When Zr5Pt (space group Cm) is calculated with r2SCAN, the DOS at the Fermi level (SOC included) is 1.18 per eV per atom and the cohesive energy including spin-orbit coupling is 5.85 eV/atom. When Sr10CoFe4Mo5O30 (space group P-1) is calculated with r2SCAN+U, the E_form is -2.54 eV/atom. When TaFeSi (space group Pnma) is calculated with r2SCAN, the E_form is -0.53 eV/atom. We ran r2SCAN on Ti3SnB (space group P6_3/mmc) and found that its 400–700 nm absorption cross section per volume of a sphere in water in the small-particle limit is 13 μm²/μm³ and its 700–1350 nm absorption cross section per volume of a sphere in water in the small-particle limit is 5.7 μm²/μm³.